LaYIn2O6 (space group P3m1) by HSE06 => calculated band gap 2.78 eV